Simulation summary

formula; system; method; remark; result
β-gallium sesquioxide; complex of gallium-site hafnium and gallium-site beryllium, charge +1, spin 1/2, on the Ga site with 4 O at a mean 1.84 Å and the Ga site with 6 O at a mean 2.00 Å, about C1 symmetry, nucleus: Ga with 4 O at 1.83 to 1.88 Å, 3.35 Å from the atom with the most spin; r2SCAN on HSE06 geometries; "the isotropic part lacks core polarization; in a test radical the isotropic part was over 25% off the all-electron value"; "isotropic ⁶⁹Ga hyperfine coupling a -7.31 MHz; axial ⁶⁹Ga hyperfine coupling b (A∥ = a + 2b) 0.38 MHz"
SiO2(101) (α-cristobalite, 4.9 single silanols/nm²); "band of the Si-O stretch of OH bonded to Si (mixed with the motion of the slab's own bonds; 2 modes per cell) at the reacting site before the step O-HfBr3* + NH3 → O-HfBr2(NH2)* + HBr (earlier: HfBr4 binds at O-H and loses Br as HBr), 1.6 nm² per periodic cell"; HSE06-D3(BJ); not checked against measurements; infrared intensity (per cell, field normal to the surface) 19 km/mol
V_O near the GeO2/Ge(001) interface; at a depth of 2.7 Å in amorphous GeO2 from interface 1, 2-fold coordinated by Ge; HSE06; "one site in one model; the carrier is trapped on other atoms nearby; its rebonding leaves an atom further out short of a bond; a charge may be bound only by the small cell"; "net spin moment (charge state -1) 1 μB; shortest distance across the vacancy, Ge-Ge (charge state -1) 4.99 Å; largest Hirshfeld spin of one atom, on Ge (charge state -1) 0.50 μB"
H3O⁺-mediated Si–C bond hydrolysis in Si(OH)3–CH3 (low-k SiCOH cluster model) in aqueous solution; 1 further explicit water, etchant at 1 mol/L, dissociative path; ωB97M-V/SMD//B3LYP-D4; "this method missed its lab check; in ωB97M-V/SMD it lies below a neighboring minimum, so is no barrier from that side; with so few waters the separated reactants lie too high, so the etchant seems too reactive"; Gibbs energy of the second transition state relative to the separated reactants (H transfer, 25 °C) 131.1 kJ/mol
clean Cu2O(111) surface; "surface Cu atom (bonded to O, and to Cl of the adsorbate; 0.7 Å below the adsorbate-free surface's top heavy atom) beside reacted SiHCl3 (split into Cl2HSi (on Cu and O) and Cl (on Cu)), coverage = 0.81/nm2"; r2SCAN+rVV10; "another termination may be more stable; the surface is metastable, as it has a lower form; includes a rearrangement of the slab; other products may be lower"; "bond length Cu-O 1.85 Å; bond length Cu-Cl (to the adsorbate) 2.10 Å"
bare TiN(100); ordered monolayer of the sulfonic acid C18H38O3S (R-SO3H → RSO3* + ½ H2, R = octadecyl), 4.48 molecules per nm², 2 per cell; optB88-vdW on rev-vdW-DF2 geometries; "not checked against measurements; noisy by about 0.05 eV"; work function of the uncoated surface 3.18 eV
(11-20)-oriented α-AlF3; reaction Al(NMe2)2* + F* + Ga(NMe2)3(g) → Al(NMe2)3* + GaF(NMe2)2(g) at a top Al atom (originally bonded to 5 F), 1.39 nm² slab cell; r2SCAN+rVV10; "not checked against measurements; a state may be metastable"; reaction energy of the ligand's uptake 1.56 eV
clean AlN(10-10) surface; "Cl atom (in Cl3Ti; bonded to Ti) of the adsorbed product of the step TiCl4 → TiCl3* + Cl*, coverage = 1.08/nm2"; r2SCAN ΔSCF on r2SCAN+rVV10 geometries; "not checked against measurements; the product may have lower forms"; "core-level Cl 2p3/2 binding-energy shift (relative to Cl bonded to Ti in gaseous TiCl4) -3.07 eV; initial-state part of the Cl 2p3/2 shift (relative to Cl bonded to Ti in gaseous TiCl4) -1.81 eV; final-state (screening) part of the Cl 2p3/2 shift (relative to Cl bonded to Ti in gaseous TiCl4) -1.26 eV"
zincblende gallium monoarsenide; gallium-site sodium, total magnetization (μB): 0 for q = 0, 1 for q = -1; DD-r2SCAN; "the spin is unsure; may be a broken-symmetry spin state; from an extrapolated curve; such barriers missed their lab check, and real ones can be far lower"; "classical capture barrier from the configuration-coordinate curves (hole capture at charge -1) 0.03 eV; Marcus capture barrier (hole capture at charge -1) 0.01 eV"
cubic SrTiO3 (Pm-3m) with Sb/(Sb+Ti) = 3.7% (6.2×10²⁰ cm⁻³); periodically repeated neutral dopants, lattice constants fixed at the undoped r2SCAN values, no SOC; TASK on r2SCAN geometries; "not checked against measurements; forms that distort the whole host were lower"; number of free electrons per dopant 1
a regular O atom (as a self-trapping site) near the interface of amorphous Al2O3 on amorphous InGa3Zn2O8; 3.8 Å into the amorphous Al2O3 from interface 2, at a site bonded to 2 Al; HSE06; one site in one model; "net spin moment (charge state +1) 1 μB; largest Hirshfeld spin of one atom, on O (charge state +1) 0.78 μB"
the reaction Al(C2H5)Cl2* → AlCl2* + C2H5* on Al-terminated D023-ZrAl3(110); -; RPBE//rev-vdW-DF2; no saddle was found on the path; "energy of the proposed path's top above the adsorbed reactant 0.40 eV; energy of the proposed path's top relative to the gas-phase reactant -0.64 eV"
4H-carborundum; complex of silicon-site magnesium and silicon-site boron, 4H polytype, charge 0, spin 3/2, on the quasi-cubic site of Si and the quasi-cubic site of Si, about C1 symmetry, nucleus: B with 4 C at 1.67 to 1.77 Å, part of the defect, 1.67 Å from the atom with the most spin; DD-PBE0 on HSE06 geometries; the ground state is unsure; "isotropic ¹¹B hyperfine coupling a -6.64 MHz; axial ¹¹B hyperfine coupling b (A∥ = a + 2b) 0.67 MHz; net spin on the atom (in its Voronoi cell) 0.006 electrons"
monolayer hexagonal BN (h-BN), freestanding; one impact of a neutral 25 eV Ar atom, normal impact, line of incidence missing the top B by 0.71 Å and the top N by 0.73 Å, substrate at 0 K, z measured downward from the highest host atom, z < 0 above; r2SCAN molecular dynamics; one trajectory, not a mean; "gain in potential energy (at 1.2 fs) -0.03 eV; gain in potential energy (at 7.1 fs) 0.16 eV; gain in potential energy (at 13 fs) 1.87 eV; gain in potential energy (at 20.4 fs) 9.29 eV; gain in potential energy (at 24.6 fs) 11.91 eV; gain in potential energy (at 42.6 fs) 14.44 eV"
the reaction Al(CH3)2Cl* → Al(CH3)2* + Cl* on Al/Ni-terminated NiAl(110) precovered with 3.0 (EtCp) per nm²; 1.64 nm² cell; harmonic transition-state theory on r2SCAN+rVV10//rev-vdW-DF2; "the same calculation in rev-vdW-DF2 missed its lab check on clean surfaces' barriers; getting through the layer probably has a higher barrier; may be too fast, as any rise to the separated fragments isn't counted"; log10 of the reaction probability per collision from the gas (300 °C, if the layer doesn't block it) -7.1
reaction cyclo[CH2CH2CH2CHCHCH]* → chd* + H* on Si/Ti-terminated C54-TiSi2(131) (axes a < b < c); chd: 1,3-cyclohexadiene; rev-vdW-DF2; this method missed its lab check; activation barrier from the adsorbed reactant 0.38 eV